- CsRbTlInTe2 [Pm]: r2SCAN+SOC E_form -0.8 eV atom⁻¹
- ZrSn2S6 [R-3, no. 148]: vdW-DF3-opt2 E_form -0.8 eV atom⁻¹
- Na2LiTaS4 [P-42m, no. 111]: optB86b-vdW E_form -1.2 eV atom⁻¹
- CsCdSb [P63/mmc, no. 194]: r2SCAN E_form -0.5 eV atom⁻¹
- Zn2P [Fm-3m]: LDA E_form 0.1 eV atom⁻¹
- In4AlP4Sb [Imm2]: r2SCAN E_form -0.4 eV atom⁻¹
- Sc4Zn3AgSn4 [Imm2, no. 44]: r2SCAN+D3(BJ) E_form -0.5 eV atom⁻¹
- TbCo2B2 [I4/mmm, no. 139]: PBEsol (remark: not the ground state) E_form -0.6 eV atom⁻¹
- MgSc2Ir [Fm-3m, no. 225]: RPA@r2SCAN E_form -0.6 eV atom⁻¹
- Cr2MoRh9 [P-3m1, no. 164]: r2SCAN E_form -0.2 eV atom⁻¹
- SrPb5S6 [C2/m, no. 12]: PET-OMat-S (machine-learned potential) E_form -0.8 eV atom⁻¹
- SrZnO2 [Cmcm, no. 63]: BEEF-vdW E_form -2.2 eV atom⁻¹